DFT-r2SCAN predicts that Cs6OPo2 in P-3m1 has a mean electron mass of 0.29 electron masses. r²SCAN+rVV10 gives Sc3AlGeO8 in Cm (remark: doubtful) a mean electron mass of 0.86 electron masses. GLLB-SC gives half-Heusler ZrPtPb a mean electron mass of 0.66 electron masses. DFT-PBEsol predicts that Ca3SiO5 (tricalcium silicate) in P-43m has a mean electron mass of 0.43 electron masses. DFT-PBEsol predicts that Li2LuYSe4 in P2/m (remark: doubtful) has a mean electron mass of 0.39 electron masses. rVV10+SOC predicts that MgTlAsCl6 in P312 has a mean electron mass of 0.96 electron masses. DFT-r2SCAN gives BaCdTe2 in I-4m2 a mean electron mass of 0.42 electron masses. mTASK predicts that Cs2HgSe in Fm-3m has a mean electron mass of 0.42 electron masses. EV93 predicts that PbSi5C6 in Pmm2 (remark: doubtful) has a mean electron mass of 0.41 electron masses. GLLB-SC predicts that Cd3MgSeTe3 in Pmm2 has a mean electron mass of 0.13 electron masses. r²SCAN+SOC gives BaZrS3 (barium zirconium sulfide) in C2/m a mean electron mass of 0.29 electron masses. DFT-HSE06 gives Ba2CrVSO5 in I4mm (remark: not the ground state; doubtful) a mean electron mass of 0.94 electron masses. DFT (LDA) gives CsRbLi4Bi2 in Pmm2 a mean electron mass of 0.11 electron masses. DFT-r2SCAN predicts that CsKRb2Mg4As4 in I4mm has a mean electron mass of 0.17 electron masses. DFT-PBEsol gives Sc5Al3N8 in Immm a mean electron mass of 0.25 electron masses. WC+SOC gives NaInS2 in P-3m1 a mean electron mass of 0.18 electron masses. DFT-PBEsol gives Na3BaCa2P2Sb in Amm2 (remark: doubtful) a mean electron mass of 0.47 electron masses. r²SCAN+D3(BJ)-ATM gives ZnHfS2O in Cc (remark: doubtful) a mean electron mass of 0.70 electron masses. DFT-r2SCAN gives SrCa3Te3S in Amm2 (remark: doubtful) a mean electron mass of 0.37 electron masses. DFT-r2SCAN gives KLi6AsO6 in R-3m a mean electron mass of 0.52 electron masses. DFT-r2SCAN gives Cs2POF5 in I4mm a mean electron mass of 0.54 electron masses. HSE06+D3(BJ) gives Al2TeSeAt2 in P-1 (remark: doubtful) a mean electron mass of 0.36 electron masses. optB86b-vdW predicts that MgPb2Zn2S5 in R3m has a mean electron mass of 0.25 electron masses. MS1 predicts that GaAl3As3Bi in Pmm2 has a mean electron mass of 0.08 electron masses.